{"formula": "anatase titania", "case": "interstitial Ta atom, Δμi = 0 for all elements, relative to the elemental phases", "xc": "HSE06 hybrid DFT", "remark": "a lower state may be missing; a hybrid suits this metal reservoir poorly; not checked against measurements", "charge-state +4 formation energy (EF at the VB maximum) [eV]": -13.44, "charge-state +3 formation energy (EF at the VB maximum) [eV]": -9.80}
{"formula": "aluminium antimonide (AlSb)", "sg": "F4̄3m, no. 216", "case": "N replacing Sb, growth conditions chosen to minimise the dopant's formation energy, chemical potentials of -3.35 eV (N) and -0.48 eV (Sb) referenced to the elements", "xc": "r²SCAN+rVV10 with HSE06 band edges", "remark": "not checked against measurements", "charge-state 0 formation energy (EF at the VB maximum) [eV]": 3.29, "charge-state -1 formation energy (EF at the VB maximum) [eV]": 4.62, "charge-state -2 formation energy (EF at the VB maximum) [eV]": 6.29, "energy of defect formation with the Fermi level at the gap centre [eV]": 3.29}
{"formula": "magnesium aluminum oxide spinel", "case": "Cr replacing Al, growth conditions chosen to minimise the dopant's formation energy, chemical potentials of 0 eV (Cr) and -2.11 eV (Al) referenced to the elements", "xc": "r²SCAN with HSE06 band edges", "remark": "not checked against measurements", "charge-state +2 formation energy (EF at the VB maximum) [eV]": -2.35, "charge-state +1 formation energy (EF at the VB maximum) [eV]": -1.82, "charge-state 0 formation energy (EF at the VB maximum) [eV]": 0.05, "charge-state -1 formation energy (EF at the VB maximum) [eV]": 6.47, "charge-state -2 formation energy (EF at the VB maximum) [eV]": 14.57, "energy of defect formation with the Fermi level at the gap centre [eV]": 0.05}
{"formula": "zirconium orthosilicate (ZrSiO₄)", "sg": "I4₁/amd, no. 141", "case": "As replacing O, growth conditions chosen to minimise the dopant's formation energy, chemical potentials of 0 eV (As) and -4.3 eV (O) referenced to the elements", "xc": "r²SCAN with HSE06 band edges", "remark": "not checked against measurements", "charge-state +2 formation energy (EF at the VB maximum) [eV]": -0.58, "charge-state +1 formation energy (EF at the VB maximum) [eV]": 2.12, "charge-state 0 formation energy (EF at the VB maximum) [eV]": 5.36, "charge-state -1 formation energy (EF at the VB maximum) [eV]": 9.48, "energy of defect formation with the Fermi level at the gap centre [eV]": 5.35}